DFT results

PBE predicts that NiCoFe2 (P4/mmm) has a density of states within about 0.4 eV of the Fermi level of 1.039 states/eV per atom, a spin polarisation near the Fermi level of -64.32 % and a largest spin moment on one atom of 2.655 μB.
PBEsol predicts that In incorporated on the Au sublattice (In_Au) in β′-ZnAu (25% In doping) has a density of states within about 0.4 eV of the Fermi level of 0.263 states/eV per atom.
r2SCAN+rVV10 gives a neutral B vacancy (V_B) (site 3 of 12) in GaB6As (C2) (32 atoms/cell) a density of states within about 0.4 eV of the Fermi level of 0.105 states/eV per atom.
PBE predicts that the neutral Ge self-interstitial (Ge_i) in MgGeNSb (P3m1) (36 atoms/cell) has a density of states within about 0.4 eV of the Fermi level of 0.126 states/eV per atom.